Computed values

r2SCAN+rVV10 predicts that Sr3Sc2O5Br2 [I4/mmm] has a density ρ of 4.71 g/cm³, a decomposition energy (negative if stable) of 1 meV/atom and a cohesive energy (E_coh) of 5.93 eV/atom.

r2SCAN predicts that the (2 1 0) facet of niobium platinum silicide (NbPtSi) [Pnma] has a WF of 4.66 eV.